Within DFT-HSE06, P<sub>Al</sub> in sapphire (aluminum oxide) (charge +1, spin 1/2, about C3 symmetry, nucleus: Al with 6 O at 1.84 to 1.96 Å, 3.17 Å from the atom with the most spin, mean of 3 alike) (remark: this charge is never the stable one) is found to have a quadrupole coupling constant C<sub>Q</sub>(²⁷Al) of 4.43 MHz, an EFG asymmetry (V<sub>xx</sub> − V<sub>yy</sub>)/V<sub>zz</sub> of 0.51, an atomic spin population (Voronoi partitioning) of 0.002 electrons and an integrated p spin density inside the atomic PAW sphere of 0.001 electrons.

Within r2SCAN on HSE06 geometries, Si<sub>N</sub> in wurtzite aluminum nitride [#186] (charge +2, spin 3/2, about C3v symmetry, nucleus: Al with 4 N at 1.85 to 1.94 Å and 1 Al at 2.61 Å, 4.6 Å from the atom with the most spin, mean of 3 alike) (remark: the sign means little, as η is near 1) is found to have a quadrupole coupling constant C<sub>Q</sub>(²⁷Al) of -7.81 MHz.